DFT results

An N atom (bonded to 3 C and In) of intact adsorbed (3-dimethylaminopropyl)dimethylindium on bare amorphous InGaZnO4 (coverage 0.86 per nm²) was studied in r²SCAN on r²SCAN+rVV10 geometries (remark: one small patch, and a learned potential made the glass; partly dissociated, with a bond stretched by over 18%; at best metastable, as a reacted form is lower), where its initial-state Bader charge of N (no core hole) equals -1.13 e, its final-state Bader charge of N, including the core-hole charge equals -1.13 e and its adsorbate's uptake of Bader electrons in response to core ionisation (overstates the charge transfer) equals 0.14.